crystal; space group; method; lowest zone-centre optic mode frequency (negative when imaginary) [cm-1]
hexagonal VZr2C; P63/mmc; PET-OMat-S (machine-learned potential); 42.32
tetragonal PbSb; P4/mmm; PET-OMat-S (machine-learned potential); -26.15
cubic LaCa2; Fd-3m; PBEsol; -32.54
orthorhombic Bi2Sr; Cmcm; PET-OMat-S (machine-learned potential); -40.89